DFT results

1. rhombohedral In6GaP6Sb (R3m, rhombohedral): PET-OMAD-S (machine-learned potential) C44 25.95 GPa, polycrystalline Poisson's ratio ν (Hill average) 0.296, Vickers hardness (empirical model) 4.267 GPa, longitudinal wave velocity of the polycrystalline aggregate 4.458 km/s, shear sound speed (polycrystalline) 2.401 km/s, Θ_D (elastic) 270.1 K
2. trigonal HgCd2S2Se (P3m1, trigonal): Stillinger-Weber (force field) C44 29.06 GPa, polycrystalline Poisson's ratio ν (Hill average) 0.268, longitudinal wave velocity of the polycrystalline aggregate 4.085 km/s, shear sound speed (polycrystalline) 2.299 km/s, Θ_D (elastic) 257.4 K
3. cubic NbPt3 (Pm-3m, cubic): PBEsol+D3(BJ) C44 114.3 GPa, polycrystalline Poisson's ratio ν (Hill average) 0.349, longitudinal wave velocity of the polycrystalline aggregate 4.835 km/s, shear sound speed (polycrystalline) 2.326 km/s, Θ_D (elastic) 315.8 K
4. rosiaite-type NiSb2O6 (P-31m, trigonal): PET-OMat-S (machine-learned potential) C44 49.67 GPa, polycrystalline Poisson's ratio ν (Hill average) 0.289, longitudinal wave velocity of the polycrystalline aggregate 5.789 km/s, shear sound speed (polycrystalline) 3.153 km/s, Θ_D (elastic) 458.3 K
5. tetragonal Pt3Pd5 (I-4m2, tetragonal): EAM (force field) C44 84.85 GPa, polycrystalline Poisson's ratio ν (Hill average) 0.386, longitudinal wave velocity of the polycrystalline aggregate 4.617 km/s, shear sound speed (polycrystalline) 1.990 km/s, Θ_D (elastic) 273.3 K
6. trigonal NbTi2Si3C6 (P3m1, trigonal): PET-OMat-S (machine-learned potential) C44 40.78 GPa, polycrystalline Poisson's ratio ν (Hill average) 0.320, longitudinal wave velocity of the polycrystalline aggregate 8.338 km/s, shear sound speed (polycrystalline) 4.292 km/s, Θ_D (elastic) 622.9 K
7. hexagonal ZrMn6GaSn5 (P-6m2, hexagonal): SevenNet-l3i5 (machine-learned potential) C44 40.16 GPa, polycrystalline Poisson's ratio ν (Hill average) 0.288, longitudinal wave velocity of the polycrystalline aggregate 4.685 km/s, shear sound speed (polycrystalline) 2.555 km/s, Θ_D (elastic) 329.4 K
8. rhombohedral Mg4Pd3Zn (R-3m, rhombohedral): PET-MAD-S 1.6 (machine-learned potential) C44 26.67 GPa, polycrystalline Poisson's ratio ν (Hill average) 0.345, longitudinal wave velocity of the polycrystalline aggregate 4.360 km/s, shear sound speed (polycrystalline) 2.119 km/s, Θ_D (elastic) 281.4 K
9. rhombohedral HfWTi3C5 (R3m, rhombohedral): PET-MAD-S 1.6 (machine-learned potential) C44 185.6 GPa, polycrystalline Poisson's ratio ν (Hill average) 0.212, longitudinal wave velocity of the polycrystalline aggregate 7.254 km/s, shear sound speed (polycrystalline) 4.385 km/s, Θ_D (elastic) 655.2 K
10. hexagonal BaPb5 (P6/mmm, hexagonal): MACE-MPA-0 (machine-learned potential) C44 12.00 GPa, polycrystalline Poisson's ratio ν (Hill average) 0.326, longitudinal wave velocity of the polycrystalline aggregate 2.144 km/s, shear sound speed (polycrystalline) 1.088 km/s, Θ_D (elastic) 112.2 K
11. cubic IrGe2 (Fm-3m, cubic): vdW-DF2 C44 18.67 GPa, polycrystalline Poisson's ratio ν (Hill average) 0.419, longitudinal wave velocity of the polycrystalline aggregate 3.837 km/s, shear sound speed (polycrystalline) 1.434 km/s, Θ_D (elastic) 179.3 K
12. tetragonal TaRhNiZn (I-4m2, tetragonal): PET-OMat-S (machine-learned potential) C44 89.14 GPa, polycrystalline Poisson's ratio ν (Hill average) 0.351
13. tetragonal Ba4PTe2Br (I4/mmm, tetragonal): PET-OMAD-S+D3(BJ) (machine-learned potential) C44 10.09 GPa, polycrystalline Poisson's ratio ν (Hill average) 0.270, longitudinal wave velocity of the polycrystalline aggregate 3.357 km/s, shear sound speed (polycrystalline) 1.886 km/s, Θ_D (elastic) 186.4 K
14. BeHg3S4 (P-43m): r2SCAN meta-GGA C44 31.35 GPa, polycrystalline Poisson's ratio ν (Hill average) 0.348, longitudinal wave velocity of the polycrystalline aggregate 3.778 km/s, shear sound speed (polycrystalline) 1.824 km/s, Θ_D (elastic) 215.9 K
15. AlB2-type NbB2 (P6/mmm): PET-OMat-S (machine-learned potential) C44 214.6 GPa, polycrystalline Poisson's ratio ν (Hill average) 0.193, longitudinal wave velocity of the polycrystalline aggregate 8.871 km/s, shear sound speed (polycrystalline) 5.471 km/s, Θ_D (elastic) 853.0 K; vs measured: Debye temperature = 606 K (calorimetric, low temperature, acoustic modes only convention, low-temperature heat capacity)
16. cubic In4SnTe4 (Pa-3, cubic): DFT (PBEsol) C44 14.81 GPa, polycrystalline Poisson's ratio ν (Hill average) 0.380
17. rhombohedral Co2Cu5 (R-3m, rhombohedral): EAM (force field) C44 44.66 GPa, polycrystalline Poisson's ratio ν (Hill average) 0.330, longitudinal wave velocity of the polycrystalline aggregate 4.870 km/s, shear sound speed (polycrystalline) 2.452 km/s, Θ_D (elastic) 361.3 K
18. rhombohedral Ti2Al3Pt3 (R-3m, rhombohedral): DFT (PBEsol) C44 63.85 GPa, polycrystalline Poisson's ratio ν (Hill average) 0.290, longitudinal wave velocity of the polycrystalline aggregate 5.140 km/s, shear sound speed (polycrystalline) 2.796 km/s, Θ_D (elastic) 376.2 K
19. rhombohedral Ni3Ge4 (R-3m, rhombohedral): SevenNet-l3i5 (machine-learned potential) C44 43.35 GPa, polycrystalline Poisson's ratio ν (Hill average) 0.402, longitudinal wave velocity of the polycrystalline aggregate 4.664 km/s, shear sound speed (polycrystalline) 1.885 km/s, Θ_D (elastic) 260.0 K
20. tetragonal Sc5Ru4In (P4/mmm, tetragonal): PET-OMat-S (machine-learned potential) C44 41.50 GPa, polycrystalline Poisson's ratio ν (Hill average) 0.316, longitudinal wave velocity of the polycrystalline aggregate 4.958 km/s, shear sound speed (polycrystalline) 2.574 km/s, Θ_D (elastic) 328.5 K
21. CoNi3Ag4 (R3m): MACE-MPA-0 (machine-learned potential) C44 35.79 GPa, polycrystalline Poisson's ratio ν (Hill average) 0.336, longitudinal wave velocity of the polycrystalline aggregate 4.401 km/s, shear sound speed (polycrystalline) 2.190 km/s, Θ_D (elastic) 299.5 K
22. tetragonal Mn4FePtNi4 (P4/m, tetragonal): PET-OMat-S (machine-learned potential) C44 94.43 GPa, polycrystalline Poisson's ratio ν (Hill average) 0.396, longitudinal wave velocity of the polycrystalline aggregate 4.786 km/s, shear sound speed (polycrystalline) 1.989 km/s, Θ_D (elastic) 286.8 K
23. tetragonal Ag5GaAs (P4/mmm, tetragonal): PET-OMat-S (machine-learned potential) C44 29.60 GPa, polycrystalline Poisson's ratio ν (Hill average) 0.387, longitudinal wave velocity of the polycrystalline aggregate 3.335 km/s, shear sound speed (polycrystalline) 1.431 km/s, Θ_D (elastic) 180.3 K
24. HfAgZn2 (Fm-3m): HSE12 C44 62.58 GPa, polycrystalline Poisson's ratio ν (Hill average) 0.329, longitudinal wave velocity of the polycrystalline aggregate 3.975 km/s, shear sound speed (polycrystalline) 2.006 km/s, Θ_D (elastic) 261.9 K
25. FeCo9Pd2 (P3m1): PET-OMat-S (machine-learned potential) C44 68.59 GPa, polycrystalline Poisson's ratio ν (Hill average) 0.270, longitudinal wave velocity of the polycrystalline aggregate 5.278 km/s, shear sound speed (polycrystalline) 2.961 km/s, Θ_D (elastic) 432.1 K
26. Pd5Mg (P-62m): MACE-MPA-0 (machine-learned potential) C44 34.11 GPa, polycrystalline Poisson's ratio ν (Hill average) 0.352, longitudinal wave velocity of the polycrystalline aggregate 4.278 km/s, shear sound speed (polycrystalline) 2.045 km/s, Θ_D (elastic) 272.6 K
27. tetragonal Ta2Ti2WRu3 (P4mm, tetragonal): SevenNet-0 (machine-learned potential) C44 39.30 GPa, polycrystalline Poisson's ratio ν (Hill average) 0.411, longitudinal wave velocity of the polycrystalline aggregate 4.439 km/s, shear sound speed (polycrystalline) 1.723 km/s, Θ_D (elastic) 231.7 K
28. rhombohedral SrPb2Sb2 (R-3m, rhombohedral): MACE-MPA-0 (machine-learned potential) C44 7.58 GPa, polycrystalline Poisson's ratio ν (Hill average) 0.289, longitudinal wave velocity of the polycrystalline aggregate 2.026 km/s, shear sound speed (polycrystalline) 1.103 km/s, Θ_D (elastic) 110.1 K
29. rhombohedral Nb6Re (R-3, rhombohedral): PET-OMAD-S (machine-learned potential) C44 51.02 GPa, polycrystalline Poisson's ratio ν (Hill average) 0.391, longitudinal wave velocity of the polycrystalline aggregate 4.671 km/s, shear sound speed (polycrystalline) 1.980 km/s, Θ_D (elastic) 259.0 K
30. hexagonal ScCl3 (P63/m, hexagonal): SevenNet-l3i5 (machine-learned potential) (remark: doubtful: it relaxed to a cell whose proportions differ from the given one's by over 8%) C44 1.08 GPa, polycrystalline Poisson's ratio ν (Hill average) 0.259
31. trigonal BaRhO6Br (P312, trigonal), same cell size and shape as BaRhO6I: r2SCAN meta-GGA C44 32.65 GPa, polycrystalline Poisson's ratio ν (Hill average) 0.277, longitudinal wave velocity of the polycrystalline aggregate 5.162 km/s, shear sound speed (polycrystalline) 2.869 km/s, Θ_D (elastic) 383.4 K
32. KTlBiH (P3m1): vdW-DF2 C44 7.32 GPa, polycrystalline Poisson's ratio ν (Hill average) 0.275, longitudinal wave velocity of the polycrystalline aggregate 2.077 km/s, shear sound speed (polycrystalline) 1.158 km/s, Θ_D (elastic) 118.7 K